DFT results

## MgBeTi2V2O8 (C2221)
r²SCANh results
energy of formation: -3.03 eV per atom

## rhombohedral CrGeS3 (R-3, No. 148)
r²SCAN+rVV10 results
energy of formation: -0.69 eV per atom